Simulation summary

- Bi2TaNb3Ge4Sb2 (I4mm): PBE+rVV10L electronic DOS in a window of about ±0.4 eV centered on the Fermi energy 0.302 states/eV per atom
- Sn₆Ge₃Si₅ (Cm): PBE+D3(BJ)+SOC electronic DOS in a window of about ±0.4 eV centered on the Fermi energy 0.101 states/eV per atom
- HfWTi₂O₈ (Cmm2): PBE electronic DOS in a window of about ±0.4 eV centered on the Fermi energy 0.379 states/eV per atom, spin polarization near the Fermi level 46.11 %, maximum spin magnetic moment on a single atom 0.408 Bohr magnetons
- Ag₆SnSb (Pmm2), Al_Sn, 1 out of 4: PBE electronic DOS in a window of about ±0.4 eV centered on the Fermi energy 0.280 states/eV per atom
- Ti4SSe7 (Pm): GFN1-xTB (tight binding) electronic DOS in a window of about ±0.4 eV centered on the Fermi energy 0.841 states/eV per atom
- HfZrVN3 (P3m1): SCAN (remark: doubtful: the cell's symmetry or starting geometry may have kept it from a lower structure) electronic DOS in a window of about ±0.4 eV centered on the Fermi energy 0.532 states/eV per atom
- ordered Hf₀.₅Ti₀.₅WSi₂ (Pm), Ge_Si (site 1 of 8), 1 out of 16: PBEsol electronic DOS in a window of about ±0.4 eV centered on the Fermi energy 0.560 states/eV per atom
- ordered W₀.₅Mo₀.₅Te₂, Ta_Mo in a sheet, 25% Ta-doped: PBEsol (remark: doubtful: the average over energy may be far from the value at the Fermi level itself, and can even change the other way) electronic DOS in a window of about ±0.4 eV centered on the Fermi energy 0.293 states/eV per atom
- Li₂AgIn₂ (R3m): revPBE electronic DOS in a window of about ±0.4 eV centered on the Fermi energy 0.224 states/eV per atom
- shandite-type Rh₃Pb₂Se₂, neutral V_Pb (8-fold site), 28-atom host supercell: PBEsol (remark: doubtful: the average over energy may be far from the value at the Fermi level itself, and can even change the other way) electronic DOS in a window of about ±0.4 eV centered on the Fermi energy 0.521 states/eV per atom
- PtNi₃Al₄ (P4/mmm): r2SCAN electronic DOS in a window of about ±0.4 eV centered on the Fermi energy 0.413 states/eV per atom
- ordered In₀.₅Al₀.₅As₀.₅Sb₀.₅ (R3m): PBEsol electronic DOS in a window of about ±0.4 eV centered on the Fermi energy 0.450 states/eV per atom
- ordered Zr₀.₅Ti₀.₅C (R3̄m), P_C, 7.14% P-doped: PBE electronic DOS in a window of about ±0.4 eV centered on the Fermi energy 0.188 states/eV per atom
- TaN (P6̄m2), Hf_Ta, 25% Hf doping, -2.4% biaxial strain in the (0001) plane: r2SCAN+SOC electronic DOS in a window of about ±0.4 eV centered on the Fermi energy 0.322 states/eV per atom
- Ge₇C (P3m1), In_Ge (site 5 of 7), 1 out of 28: GFN1-xTB (tight binding) (remark: doubtful: the cells may differ in a second way, such as a distortion that only some of them made, so their differences needn't come from the stated change) electronic DOS in a window of about ±0.4 eV centered on the Fermi energy 0.253 states/eV per atom
- C15 ZrV2 (Fd-3m): PBE electronic DOS in a window of about ±0.4 eV centered on the Fermi energy 1.703 states/eV per atom
- VNbC₂ (P6̄m2): r2SCAN electronic DOS in a window of about ±0.4 eV centered on the Fermi energy 0.518 states/eV per atom, spin polarization near the Fermi level 11.71 %, maximum spin magnetic moment on a single atom 0.634 Bohr magnetons
- MoSi2-type Ti₂Zn: PBEsol electronic DOS in a window of about ±0.4 eV centered on the Fermi energy 0.929 states/eV per atom
- Co₂PBr (P6̄m2): PBE (remark: doubtful) electronic DOS in a window of about ±0.4 eV centered on the Fermi energy 0.648 states/eV per atom
- BaReO3 (Pm-3m), Bi substituting for Re, 25% Bi: AM05 (remark: doubtful) electronic DOS in a window of about ±0.4 eV centered on the Fermi energy 0.453 states/eV per atom
- B2 PdMn (Pm-3m): LAK electronic DOS in a window of about ±0.4 eV centered on the Fermi energy 0.386 states/eV per atom, spin polarization near the Fermi level -38.30 %, maximum spin magnetic moment on a single atom 4.108 Bohr magnetons [experimental value: PdMn (CuAuI type, P4/mmm): ordered moment 4.4 μB (for Mn, 298 K, neutron diffraction)]
- TiWAl₆ (P4/mmm): revTPSS electronic DOS in a window of about ±0.4 eV centered on the Fermi energy 0.350 states/eV per atom
- tetragonal Pt₃Al (P4/mbm), Sn_Al, 12.5% Sn-doped: PBEsol (remark: doubtful: the average over energy may be far from the value at the Fermi level itself, and can even change the other way) electronic DOS in a window of about ±0.4 eV centered on the Fermi energy 0.511 states/eV per atom
- ordered Hf₀.₅Zr₀.₅SeTe (P3m1), Bi_Te (next to 3 Zr), 12.5% Bi-doped: LDA electronic DOS in a window of about ±0.4 eV centered on the Fermi energy 0.320 states/eV per atom